## MgAlZrN<sub>3</sub> in R3m, #160
DFT-r2SCAN results
energy of formation: -1.51 eV per atom

## Cs<sub>2</sub>Cu<sub>2</sub>ZrSe<sub>4</sub> in C222, #21
r²SCAN+rVV10 results
bulk modulus: 32 GPa

## CuMnO<sub>3</sub> in P-1, #2
r²SCAN+U results
largest atomic moment: 2.60 μB
magnetisation: 0.48 T

## K2CoMn2S4 in C222
DFT-PBE results
largest atomic moment: 3.56 μB
magnetisation: 0.00 T
size of the spin polarisation at Fermi level: 0.0 %

## SrPd<sub>3</sub>Al<sub>2</sub> in P6/mmm, #191
DFT-r2SCAN results
volume: 18.5 Å³ per atom

## scacchite (MnCl2) in R-3m
r²SCAN+rVV10 results
density: 3.10 g/cm³
energy above competing phases: -411 meV/atom
cohesive energy: 3.70 eV/atom
measured: density = 2.98 g/cm³ (scacchite, specific gravity), cohesive energy = 3.5 eV per atom (heats of formation)

## Rb<sub>2</sub>PtAs<sub>2</sub>S<sub>6</sub> in P-3, #147
r²SCAN+rVV10 results
net moment: 0.00 μB per atom

## SrLaCuCoO5 in Pmm2
DFT-HSE06 results
energy of formation: -2.13 eV per atom

## Lu<sub>3</sub>NiPd<sub>2</sub>In<sub>3</sub> in P-62m, #189
DFT-r2SCAN results
energy of formation: -0.76 eV per atom

## Cu(IO3)3 in R-3
r²SCAN+rVV10 results
volume: 13.7 Å³ per atom

## BaVCl3 in P21/m
r²SCAN+U+rVV10 results
energy of formation: -1.94 eV per atom

## SrCo2AsN in Cmcm
DFT-r2SCAN results
net moment: 0.00 μB per atom

## CoMoO(PO4) in No. 15
DFT-r2SCAN results
largest atomic moment: 2.40 μB
magnetisation: 0.00 T
lead of parallel spins over the best other order: -111 meV per magnetic atom

## K3Nb3Si2O13 in P31c
r²SCAN+rVV10 results
calculated least direct gap: 3.42 eV

## YbNiH<sub>3</sub> in Pm-3m, #221
DFT-r2SCAN results
volume: 8.5 Å³ per atom

## aluminium orthoborate in P2<sub>1</sub>/c, #14
DFT-r2SCAN results
density: 3.06 g/cm³
energy above competing phases: 78 meV/atom
cohesive energy: 6.54 eV/atom